First-principles data

Q: What does r2SCAN molecular dynamics give for one impact of a neutral 35 eV Ar atom on uncovered Mo(110) substrate (arriving at 90° to the surface plane, directed at a point 0.1 Å from the center of the broadest gap among the uppermost atoms, line of approach 1.56 and 1.72 Å from two top molybdenum atoms, target at 0 K, depths beneath the host's outermost atom, negative toward the vacuum) (remark: one trajectory, not a mean)?
A: The gain in potential energy (at 1 fs) is -0.03 eV, the gain in potential energy (at 6 fs) is 0.04 eV, the gain in potential energy (at 11 fs) is 0.40 eV, the gain in potential energy (at 16.1 fs) is 1.58 eV, the gain in potential energy (at 21.3 fs) is 5.42 eV and the gain in potential energy (at 27.1 fs) is 14.84 eV.

Task: estimate the LAK on r2SCAN geometries result for the O atom (of those within 4 Å) whose 1s level changes most at an O vacancy holding two H (charge 0) in amorphous indium-zinc oxide (1:1 In:Zn) (remark: such values missed their lab check; a learned potential made the glass; some sites aren't minima in HSE06; some sites include a lasting rearrangement of the glass).
Answer: size of the quadrupole coupling C_Q of ¹⁷O (mean over 7 sites) 2.46 MHz, size of the quadrupole coupling C_Q of ¹⁷O (lowest of 7 sites) 1.35 MHz, size of the quadrupole coupling C_Q of ¹⁷O (highest of 7 sites) 4.78 MHz and scatter (1σ) of the size of the quadrupole coupling C_Q of ¹⁷O (over 7 sites) 1.24 MHz